First-principles data

cubic uranium nitride was studied in DFT (PBE), where its net moment equals 0.63 μB per atom.
orthorhombic Cr$_3$B$_4$ in Immm, #71 was studied in PET-OMat (a learned potential that was trained on PBE), at its own relaxed structure and not DFT's, where its energy of formation equals -0.46 eV per atom. Experimentally, it has a formation enthalpy of -281.2 kJ/mol, or -0.4163 eV/atom (orthorhombic, 298 K).
Within PBE0, zinc-blende aluminum phosphide in F$\bar{4}$3m, #216 is found to have an elastic constant C33 of 138 GPa, an elastic constant C44 of 66.1 GPa and an elastic constant C66 of 66.1 GPa.
Within BLYP, hexagonal WC in P-6m2 is found to have a lattice constant a of 2.959 Å and a lattice constant c of 2.872 Å. As measured, it has a = 2.906, c = 2.836 Å (298 K, grains in Co-bonded hard alloy, nitrided, X-ray diffraction).